Calculated properties

According to ωB97M-V//PBE0-D3(BJ), the gas-phase reaction AlH2(hmds) → AlH2 + hmds (hmds: bis(trimethylsilyl)amido) (remark: not checked against measurements) has a bond-breaking enthalpy at 298 K of 475.4 kJ mol⁻¹, a free energy change ΔG for the reaction at 298 K, 1 bar of 419 kJ mol⁻¹, a free energy change ΔG for the reaction at 500 K, 1 bar of 381 kJ mol⁻¹ and a free energy change ΔG for the reaction at 700 K, 1 bar of 344 kJ mol⁻¹.